{"compound": "B- and P-doped silica glass with B:P:Si = 3:2:14 (simulated as Si₂₈B₆P₄O₇₅)", "system": "reaction B-O + CH3OH → B-OCH3 + H-O of one molecule with one B-O bond, lowest-lying among such bonds considered", "method": "rev-vdW-DF2 on r2SCAN+rVV10 geometries", "remark": "barely checked against measurements; the glass is a bond-switching model; probably about 0.2 eV too low, to judge by coupled cluster on molecules", "energy of the activated complex relative to the free gas and the bare glass [eV]": 0.31}
{"compound": "Si0.5Ge0.5(100)-(2×1), with one Cl on each dimer atom", "system": "etch step (*Ge)(*Si)(*SiCl)GeCl + Cl(g) → (*Ge)(*SiCl)GeCl2 + *Si• (Cl• breaking the Ge-Si back bond, from the Ge side), at a site where one Ge atom starts bonded to Cl at 2.16, Si at 2.41, Si at 2.47, Ge at 2.44 Å, 1.22 nm² cell", "method": "HSE06-D3(BJ)//r2SCAN+rVV10", "remark": "this method missed its lab check on barriers; one random arrangement of the alloy; other bonds change too; semilocal DFT tends to lower or remove radicals' barriers; the saddle may be that of another motion; without the halogen atom's spin-orbit coupling", "TS energy relative to separated reactants [eV]": -0.12}